Simulation summary

r²SCAN gives the (110) rock-salt niobium(IV) carbide surface (t$_{film}$ = 6.3 Å) a surface energy of 3.21 J/m2. In experiments on NbC (Fm-3m), the mean surface energy is 2.35 J/m².